Simulation summary

Ag₆Sn (R3̄m) / r2SCAN / density of states within about 0.2 eV of the Fermi level 0.257 states/eV per atom
Y₃Ga₇ (Cmmm) / r2SCAN / density of states within about 0.2 eV of the Fermi level 0.395 states/eV per atom